Simulation summary

We ran HSE06 on NaAlSnS4 (I-4) and found that its enthalpy of formation is -0.95 eV per atom. When AgCu4Sr (Cmmm) is calculated with r2SCAN, the enthalpy of formation is -0.07 eV per atom. When Bi3Y4Te (I4/mmm) is calculated with rev-vdW-DF2, the enthalpy of formation is -1.10 eV per atom. We ran r2SCAN on ordered Mg0.75Zn0.25O (Pm-3m) and found that its enthalpy of formation is -2.62 eV per atom.